With r2SCAN, we obtain for the (100) surface of Be<sub>3</sub>Ni (Pmma) a r2SCAN energy change on adsorption of H<sub>2</sub>S without dissociation of -0.45 eV.